Simulation summary

At the r²SCAN level, KNa3WO5 (space group C2/m) shows a low-frequency dielectric constant of 8.3.